[r²SCAN+rVV10] MnRuSe₂ (P4̄m2): mean phonon frequency (Mn) = 208 cm-1, mean phonon frequency (Ru) = 167 cm-1, mean phonon frequency (Se) = 156 cm-1
[DFT-r2SCAN] anti-NiAs-type NbN: mean on site force constant (Nb) = 382 N/m, mean on site force constant (N) = 238 N/m
[r²SCAN+rVV10] ZnSnSbAs (I2₁2₁2₁): rms displacement along one axis at 0 K (Zn) = 0.049 Å, rms displacement along one axis at 0 K (Sn) = 0.040 Å, rms displacement along one axis at 0 K (Sb) = 0.039 Å, rms displacement along one axis at 0 K (As) = 0.043 Å
[DFT-r2SCAN] CdZn₂O₃ (Cc) (remark: signs depend on the cell's orientation): piezoelectric strain coefficient (d31) = -5.3 pC/N, piezoelectric strain coefficient (d32) = -5.4 pC/N, piezoelectric strain coefficient (d33) = 11.3 pC/N, piezoelectric strain coefficient (d35) = 2.4 pC/N
[DFT-r2SCAN] ZrSnO₄ (I4̄m2): rms displacement at 298 K (Zr, c) = 0.061 Å, rms displacement at 298 K (Zr, perpendicular to c) = 0.063 Å, rms displacement at 298 K (Sn, c) = 0.061 Å, rms displacement at 298 K (Sn, perpendicular to c) = 0.062 Å, rms displacement at 298 K (O, c) = 0.074 Å, rms displacement at 298 K (O, perpendicular to c) = 0.093 Å
[r²SCAN with spin–orbit coupling] ZnGaAlSe₄ (I4̄), valence-band holes: highest power factor over relaxation time (with a coefficient of at least 100 microvolt per K, 300 K) = 10 ×10¹⁰ W/(m K² s)
[DFT-HSE06] Li3SmBi2 (P-3m1): undoped Seebeck coefficient (a, 300 K) = -146 μV/K, undoped Seebeck coefficient (a, 600 K) = -136 μV/K, undoped Seebeck coefficient (a, 900 K) = -117 μV/K, undoped Seebeck coefficient (c, 300 K) = 94 μV/K, undoped Seebeck coefficient (c, 600 K) = 100 μV/K, undoped Seebeck coefficient (c, 900 K) = 101 μV/K
[HSE06 with spin–orbit coupling] AuSiAs (C2), holes: Seebeck coefficient at 900 K (doping 1e+18 per cm³) = 353 μV/K, Seebeck coefficient at 900 K (doping 1e+19 per cm³) = 467 μV/K, Seebeck coefficient at 900 K (doping 1e+20 per cm³) = 284 μV/K, Seebeck coefficient at 900 K (doping 1e+21 per cm³) = 121 μV/K
[DFT-r2SCAN] AgSnAsS₄ (Imma) (remark: has imaginary modes): most imaginary phonon frequency = -108 cm-1, highest phonon frequency = 340 cm-1
[DFT-r2SCAN] BaPdPtO6 (P312), at 600 K: lattice thermal conductivity (a) = 3.5 W/(m K), lattice thermal conductivity (b) = 3.5 W/(m K), lattice thermal conductivity (c) = 1.5 W/(m K)
[DFT-r2SCAN] LaPdGa (Pnma): phonon-limited resistivity at 300 K = 79.0 μΩ cm
[r²SCAN+U] Cr₂UO₆ (P3̄1m), at a temperature of 600 K: lattice thermal conductivity (a) = 11 W/(m K), lattice thermal conductivity (b) = 11 W/(m K), lattice thermal conductivity (c) = 12 W/(m K)
[DFT-r2SCAN] Ba₃YIrO₆ (R3̄c): nearest neighbours (Ir–O) = 2.12 Å, nearest neighbours (Y–O) = 2.28 Å, nearest neighbours (Ba–O) = 2.67 Å
[r²SCAN+U and HSE06] BiCrSnO₆ (P4₂nm) (remark: signs depend on the cell's orientation): piezoelectric strain coefficient (d15) = 0.4 pC/N, piezoelectric strain coefficient (d31) = 0.3 pC/N, piezoelectric strain coefficient (d33) = -0.4 pC/N
[HSE06 with spin–orbit coupling] Ge₃Te₂Se (Pmmn), valence-band holes: highest power factor over relaxation time (with a coefficient of at least 100 microvolt per K, 300 K) = 9.4 ×10¹⁰ W/(m K² s), highest power factor over relaxation time (with a coefficient of at least 100 microvolt per K, 600 K) = 64 ×10¹⁰ W/(m K² s)
[DFT-r2SCAN] Ni₂GeSi (Pmc2₁): mean phonon frequency (Ni) = 201 cm-1, mean phonon frequency (Ge) = 191 cm-1, mean phonon frequency (Si) = 289 cm-1